Simulation summary

Formula	Symmetry	Method	Result
Ca2Co7P4	Pmn21	r2SCAN	average Bader charge of Ca 1.35 e; average Bader charge of Co 0.05 e; average Bader charge of P -0.76 e
CuInNpSe3	Cmcm	r2SCAN+rVV10	average Bader charge of Cu 0.32 e; average Bader charge of In 0.69 e; average Bader charge of Np 1.84 e; average Bader charge of Se -0.95 e
Sc3Rh2In	P4/mmm	r2SCAN	average Bader charge of Sc 1.51 e; average Bader charge of Rh -1.73 e; average Bader charge of In -1.08 e
C14H14Br2N4Pb	P2/c	r2SCAN+rVV10	average Bader charge of Pb 1.23 e; average Bader charge of C 0.24 e; average Bader charge of N -1.07 e; average Bader charge of H 0.07 e; average Bader charge of Br -0.65 e